Calculated properties

## boron nitride (BN) (space group F-43m), N-on-B antisite defect, charge +1, spin 1/2, about C3v symmetry, nucleus: B with 4 N at 1.51 to 1.57 Å, 1.51 Å from the atom with the most spin, mean of 3 alike
HSE06 results
remark: in a test radical the isotropic part was over 25% off the all-electron value
isotropic hyperfine parameter a for ¹¹B: -16.8 MHz
¹¹B anisotropic hyperfine constant b (A∥ = a + 2b): 2.56 MHz